Calculated properties

Within RPBE//rev-vdW-DF2, Ru(C2H4)Cp(CO)2 adsorbed on Ru(10-15) (remark: the same calculation in rev-vdW-DF2 missed its lab check; some starts fell apart, so it may be short-lived) is found to have a reaction energy to form it from solid ruthenium and gaseous CH4, H2O and H2 of 10.86 eV.

Within DFT-r2SCAN, nitrogen at the Σ13 (320)[001] symmetric tilt boundary of face-centered cubic Cu (one solute atom per 0.69 nm²) (remark: only its sign was checked against measurements) is found to have a ΔW_sep per solute atom (Rice-Wang), as-cleaved solute site, negative for embrittlement of -0.26 eV and a Δ(2γ_int), solute left at its as-cleaved site of -0.06 J/m^2.

Within CCSD(T)//ωB97X-D3(BJ), the gas-phase dissociative ionization e⁻ + HfH(vinyl)3 → Hf(vinyl)3⁺ + H + 2 e⁻ (remark: not checked against measurements) is found to have a thermochemical threshold E_th(0 K) of 9.03 eV.

Within r2SCAN+rVV10, atomic H adsorbed on bare NiAl(110) (coverage 1.08 per nm²) (remark: this method missed its lab check) is found to have an adsorbate binding energy E_b (more negative = stronger binding) of -2.77 eV and an E(adsorbate/surface) − E(surface) − ½E(H2) of -0.44 eV.

atomic Cl adsorbed on bare MgO(100) (coverage 0.71 per nm²) was studied in r2SCAN+rVV10, where its surface preparation energy (distortion to the adsorption geometry) equals 0.24 eV, its interaction energy (E_int) of the distorted fragments, adsorbate and surface equals -1.75 eV, its ΔE_c,nl on adsorption (nonlocal dispersion term) equals -0.11 eV, its ZPE change on adsorption equals 0.02 eV and its maximum harmonic frequency of the adsorbate equals 194 1/cm.

Within RPBE//rev-vdW-DF2, the reaction Ti(CH3CH(CH3)O)4(NH2)* → Ti(CH3CH(CH3)O)3(NH2)* + CH3CH(CH3)O* on N/Ti-terminated TiN(100) is found to have an intrinsic activation energy of the surface step, from the adsorbed reactant of 1.04 eV.

the dissociative attachment process e + MoO2Br2 → O⁻ + MoOBr2 in the gas phase was studied in CCSD(T)//ωB97X-D3(BJ) (remark: not checked against measurements; some of this molecule's thresholds have a large triples correction), where its thermochemical threshold E_th(0 K) equals 4.75 eV.

Within DFT-r2SCAN, a Si dangling bond (backed by one Ge, one O and one Si) near the interface of HfO2/SiO2 on Si0.75Ge0.25(001) strained to Si (0.6 Å into the Si0.75Ge0.25 from interface 1, the upper (001) face of Si0.75Ge0.25 against SiO2, total charge 0, reaction: Si• + H2 → Si-H + H) (remark: one path at one site in one model; the released atom ends up bonded, not free; only H's modes are counted; the same calculation in HSE06 missed its lab check) is found to have a vibrational zero-point term in the forward activation barrier for ¹H of -0.102 eV, a zero-point energy contribution to the forward reaction barrier for deuterium of -0.072 eV, a ΔZPE‡_rev (H) of -0.156 eV, a change in reverse barrier height due to zero-point energy, D case of -0.110 eV, a ΔE_ZPE (reaction, H) of 0.054 eV and a difference in zero-point energy between products and reactants, with deuterium of 0.038 eV.

the gas-phase dissociation InMe2(O2CH) → InMe(O2CH) + CH3 was studied in B2GP-PLYP-D3(BJ)//ωB97X-D3(BJ) (remark: not checked against measurements), where its bond dissociation energy (BDE) at 0 K equals 2.72 eV.

the MoOI3/Mo(321) adsorption system was studied in RPBE//rev-vdW-DF2 (remark: the same calculation in rev-vdW-DF2 missed its lab check on binding energies; a pose with a barely broken bond is lower; some starts fell apart, so it may be short-lived), where its harmonic Gibbs free energy of adsorption at 10 Pa and 200 °C equals -3.68 eV, its harmonic Gibbs free energy of adsorption at 10 Pa and 300 °C equals -3.37 eV and its harmonic Gibbs free energy of adsorption at 10 Pa and 400 °C equals -3.06 eV.

Within scalar-relativistic Hartree-Fock, a free pair of neutral krypton and tungsten atoms (lowest electronic state found, relative to the separate atoms) (remark: not checked against measurements; lacks spin-orbit coupling, which matters here) is found to have an interatomic potential energy U(r) at r = 1.8 Å of 11.51 eV, an interatomic potential energy U(r) at r = 2 Å of 5.764 eV, an interatomic potential energy U(r) at r = 2.2 Å of 2.982 eV, an interatomic potential energy U(r) at r = 2.4 Å of 1.641 eV, an interatomic potential energy U(r) at r = 2.6 Å of 0.970 eV and an interatomic potential energy U(r) at r = 2.8 Å of 0.608 eV.

Within rev-vdW-DF2//r2SCAN+rVV10, the etch step *WOF + *F → WOF2(g) (the W is an adatom, and takes F from the terrace) on F-covered W(110) (3.5 F atoms per nm² on the terrace) (1.13 nm² cell) (remark: not checked against measurements; a structure isn't fully relaxed; its electronic state is in doubt; the open-shell product is less sure) is found to have an energy of reaction with the products at infinite separation of 5.14 eV and a desorption energy (E_des) of the gas-phase product of 4.62 eV.

Within DFT-r2SCAN, the C_i defect in zinc-blende Si0.5Ge0.5 (an ordered alloy, charge 0, C2v symmetry, atom: the defect's C, with 2 Si and 1 Ge as neighbours) is found to have an ω_E (stiffest axis, all other atoms clamped) of 895 1/cm, a second-highest vibrational wavenumber from the single-atom partial Hessian (all other atoms frozen) of 742 1/cm and a lowest vibrational wavenumber from the single-atom partial Hessian (all other atoms frozen) of 153 1/cm.

An O atom (bonded to 4 Hf at 2.06 to 2.33 Å; 3.9 Å into the monoclinic HfO2(001) from the electrode's outer plane) in a stack of monoclinic-phase HfO2(001) capacitor with Ti3AlC(001) electrodes was studied in LAK ΔSCF on r2SCAN geometries (remark: atoms' shifts narrowly missed their lab check; one small model of the interface; the stack's own moments are left out; the shift's zero is unsure by a few tenths of an eV), where its O 1s binding energy shift relative to the average in monoclinic HfO2(001) at 3 to 5.5 Å from the metal equals 0.12 eV.

Within DFT-HSE06, an O vacancy near the interface of amorphous ZrO2 on amorphous Al2O3 (0.3 Å into the amorphous Al2O3 from interface 2, at a site bonded to 1 Al + 2 Zr) (remark: one site in one model; one charge is only metastable; the defect moves or rebonds away from this site; not converged with the cell's size; a lower structure may be missing; this method missed its lab check; includes rebonding) is found to have an energy of the vertical +1 → +2 charge transition level measured from the valence band edge of amorphous ZrO2 of 1.80 eV and a total mass-weighted displacement, +2/+1 of 16.9 amu^½ Å.

Within r2SCAN+rVV10//rev-vdW-DF2, the reaction cyclo[CH(SiCl)CHCHCHCH]* → (Cp)* + SiCl* on Ni/Si-terminated NiSi(010) (axes b < a < c) (remark: the same calculation in rev-vdW-DF2 missed its lab check) is found to have an intrinsic activation energy of the surface step, from the adsorbed reactant of 0.79 eV.